DFT results

formula; system; method; remark; result
third TS of the aqueous GaCl2(H2O)-SbH2 + HBr reaction (Ga-Sb bond-breaking pathway, cluster model of GaSb); "3 further explicit waters, etchant at 1 mol/L, its parts already together, a path on which the metal first binds the new group; at this point: Ga-Sb breaks"; ωB97M-V/SMD//B3LYP-D4; the vibrations don't confirm a saddle; "Wiberg bond index (WBI) for the Ga-Sb bond to the departing group 0.27; charge of the central Ga in Knizia's intrinsic atomic orbital scheme 0.77 e; IAO charge on the leaving Sb 0.45 e"
third TS of the aqueous GaCl2(H2O)-SbH2 + HCl reaction (Ga-Sb bond-breaking pathway, cluster model of GaSb); "3 further explicit waters, etchant at 1 mol/L, its parts already together, a path on which the metal first binds the new group; at this point: Ga-Sb breaks"; ωB97M-V/SMD//B3LYP-D4; the vibrations don't confirm a saddle; "Wiberg bond index (WBI) for the Ga-Sb bond to the departing group 0.31; IAO charge on the leaving Sb 0.46 e"